At the DFT-HSE06 level, SnP2F2 (Pm) shows a computed lowest direct bandgap of 1.51 eV.
According to HSEsol, Li2SnS3 (C2/m) has a computed lowest direct bandgap of 2.56 eV, a ρ of 3.59 g/cc and an energy relative to the most stable decomposition products of -15 meV atom⁻¹. In experiments on Li2SnS3 (monoclinic, C2/c), the band gap is 2.38 eV and the density is 3.507 g/cm³ (X-ray density).